Compound & Case & Functional & Remark & Result \\
\hline
Ru(CH2C(CH)CH2)(CO)3(ads) → Ru(CO)3(ads) + CH2C(CH)CH2(ads) on Ru(10-15) & - & harmonic transition-state theory on rev-vdW-DF2 & this method missed its lab check on barriers; the barrier may be too low, as DFT didn't follow the whole path & log₁₀ of the forward rate constant k_f (s⁻¹) at 200 °C 8.8; log₁₀ of the forward rate constant k_f (s⁻¹) at 300 °C 9.5; log₁₀ of the forward rate constant k_f (s⁻¹) at 400 °C 9.9; log10 of the reverse rate constant in s⁻¹ at 300 °C, per site at unit coverages 4.3 \\
amorphous In-Ga-Zn oxide (In:Ga:Zn = 2:2:1) & O atom (bonded to 1 In and 2 Ga at 1.82 to 2.25 Å), defect-free, quenched sample 4 & r2SCAN with semicore states & such values missed their lab check; a learned potential made the glass & nuclear quadrupole coupling constant C_Q of ¹⁷O 6.11 MHz \\
surface reaction Nb(CH3)3Cl2(ads) + SiI3(ads) → Nb(CH3)3Cl(ads) + SiClI3(ads) on Si-terminated NbSi2(10-12) & - & r2SCAN+rVV10//rev-vdW-DF2 & this method puts whole depositions too far uphill & energy of reaction with all species adsorbed separately 0.63 eV \\
single Pt atom on freestanding pristine monolayer HfSe2 in the 1T phase & transition state for permeation through the layer & r2SCAN+rVV10 & - & energy cost of deforming the sheet 2.74 eV \\
Sb substituting for one Si atom at a depth of 1.4 Å in Si-terminated NiSi2(111) & - & BEEF-vdW on rescaled rev-vdW-DF2 geometries & the same calculation in rev-vdW-DF2 missed its lab check on pure metals; metastable, as the impurity lies lower away from the site & substitution energy E_sub with SbH3 gas minus 3/2 H2 as the Sb reservoir and solid Si as the Si reservoir 0.48 eV; seg. energy (ref. like site at depth 4.6 Å, negative favors this site) 0.07 eV \\
Cu2O(100) (native Cu oxide model, 5.6 bridging OH/nm²) vs. methylated a-SiO2 (SiOCH model, 2.8 Si-CH3/nm² and 1.4 OH/nm²) & initial uptake of bis(ethylcyclopentadienyl)ruthenium after the inhibitor (dimethylamino)trimethylsilane (100 Pa; a layer with a one-molecule gap in each cell wherever it stays, which leaves SiOCH with none), 10 Pa precursor partial pressure & transition-state theory on rev-vdW-DF2//r2SCAN+rVV10 (no better than guessing on published processes) & this method missed its lab check on sticking probabilities; first steps on ideal surfaces, not a film's selectivity; one patch of a glass that a learned potential made; the limits are for a further step that takes 1 s or no time; the slab may have a lower form; this approach missed its lab check on selectivity; uptake on SiOCH may be too high; uptake on oxidised Cu is rough & lower limit of log10 of the uptake rate on oxidised Cu over that on SiOCH at 150 °C 1.3; upper limit of lg(R_Cu,ox/R_SiOCH) at T = 150 °C 4.3 \\
pristine Cu(111) & reaction MoCl5 → MoCl4* + Cl* at a full inhibitor layer of butylphosphonic acid (bound by BuPO3H2 → PC4H10O3* + ½ H2; 5.4 per nm²), 1.48 nm² periodic slab model & rev-vdW-DF2//r2SCAN+rVV10 & not checked against measurements; the inhibitors move aside, over an unknown barrier & reaction energy to the adsorbed products, relative to the separated reactants 1.59 eV \\
the gas-phase reaction GaMe2(OMe) → GaMe2 + OMe & - & PBE0-D3(BJ) & - & d(Ga-O) to the leaving ligand in the reactant 1.790 angstrom; total Wiberg-Mayer bond order to the dissociating ligand 0.85; relaxed bond force constant k_relaxed for the bond that dissociates 345 N/m; Bader charge of the leaving ligand in the reactant -0.67 e; electronic dissociation energy to frozen fragments 404 kJ mol⁻¹ \\